- Ta<sub>3</sub>HfSi<sub>2</sub> (100) surface (space group Fmm2): r²SCAN surface energy σ 2.63 J/m2
- SnGa<sub>2</sub>ZnP<sub>4</sub> (space group I-4): r²SCAN calculated bandgap 1.34 eV
- Ni<sub>2</sub>YbAs<sub>2</sub> (201) surface (space group P4/nmm), nonmagnetic calculation: r²SCAN work function Φ 3.99 eV
- B20 cobalt monogermanide (space group P2<sub>1</sub>3): r²SCAN (remark: the magnetic order is undecided) largest atom-resolved magnetic moment 0.50 μB, saturation magnetisation μ_0M_s 0.00 T, abs((N_↑ − N_↓)/(N_↑ + N_↓)) at E<sub>F</sub> 0.00 %, min(E<sub>non</sub>-FM) − E<sub>FM</sub> -2.5 meV per magnetic atom
- PbZr<sub>6</sub>Ba (space group Cmcm): GGA-PBEsol bulk modulus 49 GPa
- NaMo3Se3 (space group Pnma): HSE calculated bandgap 0.00 eV
- Ru<sub>2</sub>ThY (space group Amm2): r²SCAN crystallographic density D<sub>x</sub> 10.03 g cm⁻³, energy relative to competing phases 147 meV/atom, cohesive energy E<sub>c</sub> 5.97 eV/atom, total DOS at the Fermi energy 1.00 per eV per atom
- Nb<sub>2</sub>TiScC<sub>3</sub>N (space group R3m): r²SCAN mean atomic volume 11.0 Å^3/atom